Within scalar-relativistic r2SCAN, an isolated pair of neutral N and Rh atoms (lowest electronic state found, positive if the Rh end is positive) is found to have a dipole moment (1 Å apart) of -3.64 D, a dipole moment (1.1 Å apart) of -2.74 D, a dipole moment (1.2 Å apart) of -1.80 D, a dipole moment (1.3 Å apart) of -0.86 D, a dipole moment (1.4 Å apart) of 0.99 D and a dipole moment (1.5 Å apart) of 1.63 D. a two-atom system of uncharged K and Sn in free space (lowest electronic state found, positive if the Sn end is positive) was studied in scalar-relativistic r2SCAN, where its dipole moment (2 Å apart) equals -6.80 D, its dipole moment (2.2 Å apart) equals -5.10 D, its dipole moment (2.4 Å apart) equals -6.59 D, its dipole moment (2.6 Å apart) equals -7.55 D and its dipole moment (2.8 Å apart) equals -8.29 D. Within scalar-relativistic r2SCAN, a two-atom system of uncharged K and Pt in free space (lowest electronic state found, positive if the Pt end is positive) is found to have a dipole moment (2.2 Å apart) of -6.73 D. gaseous TeH(OEt) (name: ethoxohydridotellurium) was studied in ωB97M-V without VV10//ωB97X-D3(BJ), where its dipole moment equals 1.19 D. gaseous GaC10H21N2, the monomer of Ga2(C8H15N2)2(Me)4 (C8H15N2 has SMILES CC(C)(C)N=C1CCC[N-]1) (from the crystal with space group P21/c, 4 formula units per primitive cell, hypothetical packing copied from the Al analogue) was studied in rev-vdW-DF2, where its dipole moment equals 2.58 D. a two-atom system of uncharged Rb and Ba in free space (lowest electronic state found, positive if the Ba end is positive) was studied in scalar-relativistic r2SCAN, where its dipole moment (0.8 Å apart) equals 0.56 D, its dipole moment (0.9 Å apart) equals 0.88 D, its dipole moment (1 Å apart) equals 1.31 D, its dipole moment (1.1 Å apart) equals 1.69 D, its dipole moment (1.2 Å apart) equals 1.50 D and its dipole moment (1.3 Å apart) equals 0.59 D. Within ωB97M-V without VV10//ωB97X-D3(BJ), gaseous Zr(OEt) (name: ethoxozirconium) is found to have a dipole moment of 1.40 D. Within PBE0-D3(BJ), gaseous Bi(NMe2)2 is found to have a dipole moment of 0.73 D, a HOMO energy of -4.76 eV, a theoretical HOMO-LUMO gap of 2.59 eV, a zero-point energy of 425.3 kJ/mol, a standard entropy at 298 K of 442 J/(mol K) and a harmonic wavenumber of the strongest infrared band of 2949 cm-1. Within PBE0-D3(BJ), gaseous Ga(allyl)Me2 is found to have a dipole moment of 0.63 D, a HOMO energy of -6.39 eV, a theoretical HOMO-LUMO gap of 5.79 eV, a zero-point energy of 370.2 kJ/mol, a standard entropy at 298 K of 420 J/(mol K) and a harmonic wavenumber of the strongest infrared band of 775 cm-1. Within PBE0-D3(BJ), gaseous TaMe2 (remark: a ground state's spin is unsure) is found to have a dipole moment of 0.17 D, a HOMO energy of -4.99 eV, a theoretical HOMO-LUMO gap of 3.31 eV, a zero-point energy of 173.5 kJ/mol, a standard entropy at 298 K of 336 J/(mol K) and a harmonic wavenumber of the strongest infrared band of 1148 cm-1. Within scalar-relativistic r2SCAN, a two-atom system of uncharged Ti and Mn in free space (lowest electronic state found, positive if the Mn end is positive) is found to have a dipole moment (0.2 Å apart) of 1.28 D, a dipole moment (0.25 Å apart) of -1.72 D, a dipole moment (0.3 Å apart) of -1.89 D, a dipole moment (0.35 Å apart) of -1.99 D, a dipole moment (0.4 Å apart) of 0.36 D and a dipole moment (0.45 Å apart) of 0.67 D. Within ωB97M-V without VV10//ωB97X-D3(BJ), gaseous ZnEt(nPr) (name: ethyl(propyl)zinc) is found to have a dipole moment of 0.27 D.